Crystal	Case	Functional	Remark	D_0 [eV]
the gas-phase dissociation Hacac → CH3C(O)CHC(CH2)OH + H	parent molecule: acetylacetone (enol)	ωB97M-V//ωB97X-D3(BJ)	not checked against measurements	3.89
gas-phase dissociation BH2Et → BH2 + C2H5	-	PBE0-D3(BJ)//ωB97X-D3(BJ)	not checked against measurements	4.23
unimolecular decomposition of AlCl2(NiPr2)(g) to AlCl(NiPr2)(g) and Cl(g)	-	B2GP-PLYP-D3(BJ)//ωB97X-D3(BJ)	not checked against measurements	5.05
gas-phase dissociation InH(NMe2) → In(NMe2) + H	-	r2SCAN-D4//ωB97X-D3(BJ)	not checked against measurements	1.19